First-principles data

| compound | space group | system | method | remark | result |
|---|---|---|---|---|---|
| amorphous SiO2 with 4.1×10¹⁴ OH/cm² | - | reaction O-H* + TaCl5 → O-TaCl4* + HCl at a full inhibitor layer of (dimethylamino)trimethylsilane (bound by SiMe3(NMe2) + H* → SiC3H9* + C2H7N; 2.8 per nm²), supercell area of 1.45 nm² | rev-vdW-DF2//r2SCAN+rVV10 | not checked against measurements; one patch of a glass that a learned potential made; the slab has a lower form | apparent barrier (transition state vs. separated reactants) 1.81 eV; activation barrier relative to the adsorbed state 2.29 eV; shift of the transition-state energy by the inhibitor, inhibited less uninhibited surface, each at its best site 2.09 eV; ΔE_r for forming the adsorbed products from the non-interacting reactants 0.56 eV; energy of the separated products relative to the separated reactants 0.77 eV |
| SiO2 glass with six Si atoms per OH group (represented by Si36O75H6) | - | reaction Si-O + NH3 → Si-NH2 + H-O of one molecule with one Si-O bond, for one representative 1.62 Å Si–O bond, attacked Si coordinated by 4 O, leaving O by 2 Si, Si–O–Si angle 137° | r2SCAN+rVV10 | barely checked against measurements; the glass is a bond-switching model; probably about 0.2 eV too low, to judge by coupled cluster on molecules | energy of the activated complex relative to the free gas and the bare glass 1.53 eV; E_act with respect to the molecule's most favorable state next to the bond 1.74 eV |
| reaction Ir(EtCp)(cod)(g) + AlH3(N(CH3)3)(g) → IrAl(s) + cyclo[C(CHCH3)CHCHCHCH](g) + 5 C2H4(g) + HCN(g) + 2 H2(g) | - | cod: 1,5-cyclooctadiene | ωB97M(2) with measured sublimation enthalpies and rev-vdW-DF2's formation energy of the solid | the same calculation in ωB97M-V missed its lab check | ΔH_r at 298 K 4.07 eV |
| amorphous InGaZnO4 of low density (4.75 g/cm³) | - | In atom (neighbours O at 2.00, 2.07, 2.08, 2.21 and 2.22 Å; nearest metal Ga at 2.96 Å; 4.88 Å from the defect) at an O vacancy (charge +1; the missing O was bonded to 2 In and 1 Ga; nearest metals Ga at 1.9 Å, In at 2.0 Å, In at 2.5 Å, Ga at 3.3 Å and In at 3.7 Å) | HSE06 on r2SCAN geometries | a learned potential made the glass; this form is never the stable one in HSE06 | s contribution to the local spin moment in the PAW sphere 0.002 electrons; n_p↑ − n_p↓ within the atomic PAW sphere 0.002 electrons; on-site d spin population (PAW sphere) 0.001 electrons |
| LuNi | Pnma | r2SCAN structure, axes b < c < a | PBEsol + Boltzmann transport with a constant relaxation time | the same calculation in r2SCAN missed its lab check on Hall coefficients for a constant mean free path; a component's sign depends on the scattering that is assumed; so anisotropic that a polycrystal's value can lie far from the mean | initial slope dρ_H/dB of the ordinary Hall resistivity for B ∥ a at 295 K (negative if electron-like) 1.45 ×10⁻¹⁰ m³/C; normal Hall coefficient at 295 K (low field along b, negative for n-type conduction) -0.390 ×10⁻¹⁰ m³/C; initial slope dρ_H/dB of the ordinary Hall resistivity at 295 K for B ∥ c (negative if electron-like) 2.35 ×10⁻¹⁰ m³/C; 295 K ordinary Hall coeff. (low field, avg. over directions, − for electrons, + for holes) 1.14 ×10⁻¹⁰ m³/C |
| nitrogen at the coincidence-lattice interface of rhodium (111) with the (0001) face of β-phase Si3N4 | - | A = 1.56 nm² per solute, coincidence lattice of 25:3 surface meshes, azimuthal rotation 30°, Si3N4 strained by 2% and 2% | RPBE | the same calculation in r2SCAN missed its lab check; an idealized interface, with no sites tried inside the Si3N4 | Δ(2γ_int) per solute atom in the Rice-Wang model, solute on the Rh fracture surface (negative = embrittling) -0.89 eV |
| PH3 adsorbed at the fluorinated (10-10) face of wurtzite ZnO, 11.9 F per square nanometre | - | undissociated, 0.75 molecules/nm² | rev-vdW-DF2//r2SCAN+rVV10 | not checked against measurements; the surface is metastable, as it has a lower form; a bond of the surface opens | electronic adsorption energy ΔE_ads, exothermic negative -0.79 eV |
| H/Si(001)-(2×1) with rebonded SB-type steps | - | reaction Si3H8(g) + H* → SiH3* + Si2H6(g) (exchange with a surface group; the molecule's Si atom gives one of its own H atoms to the leaving group, and takes the surface's) at a surface Si atom that is rebonded to a step, surface supercell of 4.73 nm² | HSE06-D3(BJ)//r2SCAN+rVV10 | not checked against measurements; a lower path may exist | E_a from the adsorbed state 1.92 eV; apparent activation energy (TS relative to the separated reactants) 1.26 eV; reverse activation barrier measured from the adsorbed final state 2.03 eV; energetic span δE, max(E_j − E_i) with state j after state i, desorption included 1.92 eV |
| the reaction CH3CCH* → CH2CCH* + H* on Cu(111) | - | - | harmonic transition-state theory on optB88-vdW//rev-vdW-DF2 | the same calculation in rev-vdW-DF2 missed its lab check on barriers | log10 k_fwd (s⁻¹) at 200 °C -1.5; log10 k_fwd (s⁻¹) at 300 °C 1.0; log10 k_fwd (s⁻¹) at 400 °C 2.7; log10(k_rev/s⁻¹) at 300 °C, per site at unit coverages 6.7; log10 of the reaction probability per incident gas molecule at 300 °C -5.2 |
| hydrogenated amorphous SiCN with 39 atomic percent hydrogen (simulated as Si36N22C28H54) | - | reaction Si-CH3 + HBr → Si-Br + CH4 of one molecule with one Si-CH3 bond, scission of one 1.88 Å bond chosen for its low-lying transition state, with 1 N and 3 C around the attacked silicon and 3 H and 1 Si around the leaving carbon, whose other bonds lie 106°, 112° and 116° from it | rev-vdW-DF2 on r2SCAN+rVV10 geometries | not checked against measurements; the glass is a bond-switching model | initial-state energy (molecule next to the bond) referenced to the free gas and the bare glass 0.10 eV |
| MoO2F on C/Mo(110) at an C precoverage of 7.1 atoms/nm² | - | A = 1.12 nm² | optB88-vdW//rev-vdW-DF2 | the same calculation in rev-vdW-DF2 missed its lab check on clean surfaces; the surface itself rearranges; the layer has a lower arrangement that the search missed; the search may have missed a lower arrangement of the layer; may include a further rebuilding of the surface | adsorbate binding energy (negative = attractive) -5.84 eV; ΔE_ads relative to the clean surface (positive = weaker adsorption) -0.56 eV |
| β-Si3N4(0001) with 6.0 OH/nm² and 6.0 NH/nm² | - | reaction O-H* + MoCp2H2 → O-MoH(C5H5)2* + H2 (MoCp2H2 = bis(cyclopentadienyl)dihydridomolybdenum), supercell area of 1.50 nm² | r2SCAN+rVV10 | this method missed its lab check on barriers; the slab has a lower form | activation barrier relative to the adsorbed state 1.73 eV; apparent barrier (transition state vs. separated reactants) 0.86 eV |